crystal; system; functional; remark; mean optical permittivity
tetragonal Hf0.5Zr0.5O2:Ce (P42/nmc, Ce at 12.5% of cations); zero pressure, one Hf14Zr14Ce4O64 SQS; hybrid DFT (HSE06); not checked against measurements; 4.74
P42/nmc tetragonal Hf0.5Zr0.5O2, Ba on 9.38% of cation sites, compensating O vacancies on 4.69% of O sites; zero pressure, one Zr15Hf14Ba3O61 SQS; DFT (r2SCAN); "not checked against measurements; the tetragonal cell is distorted, and is tetragonal only on average"; 4.75
O-deficient, Lu-doped monoclinic Hf0.5Zr0.5O2 (P21/c), 18.8% of cation sites holding Lu and 4.69% of O sites empty for charge neutrality; zero pressure, one Hf13Zr13Lu6O61 SQS; DFT (r2SCAN); not checked against measurements; 4.49
Si-substituted Pca2₁ Hf0.5Zr0.5O2, 6.25% of cation sites; (111) film, in-plane biaxial strain -2%, a single quasi-random Hf15Zr15Si2O64 configuration; DFT (r2SCAN); not checked against measurements; 4.77